First-principles data

## 1.42 µm of AlGaAsP, doped to 1e15 cm⁻³
VASP (mBJ) results
breakdown voltage (BV): 74.9 V
threshold for impact ionisation by electrons: 3.33 eV
electron drift velocity under breakdown conditions: 0.590 10⁷ cm/s